a mean-field microkinetic model on r2SCAN+rVV10//rev-vdW-DF2 (worse than guessing on published processes) predicts that thermal ALD of Rh on Rh(111) from RhCl3, then O2 (doses: 10 Pa for 2 s then 100 Pa for 10 s, with 5 s purges) (remark: this model missed its lab check; the slab's lower magnetic state isn't used; no growth of Rh, with solid Rh2O3 favoured; that may be false, as this functional puts deposition too far uphill; not yet steady) has a net Rh growth per cycle at 100 °C of 0.00 atoms/nm².
a mean-field microkinetic model on rev-vdW-DF2 (worse than guessing on published processes) gives RhSi thermal ALD with sequential Rh(CH₂CHCH₂)₃ and Si₂H₆ pulses on Si-terminated RhSi(011) (MnP-type cell with b < a < c) (doses: 10 Pa for 2 s then 100 Pa for 10 s, with 5 s purges) (remark: this model missed its lab check; growth from the precursor alone may be false; the precursor already loosens a ligand as it lands; the model has no sink for the precursor's carbon, so any that stays limits growth; unlimited, CVD-like growth from an endless supply of gas, with solid C favoured) a net Rh growth per cycle at 400 °C of 24 atoms/nm² and a net Si growth per cycle at 400 °C of 33 atoms/nm².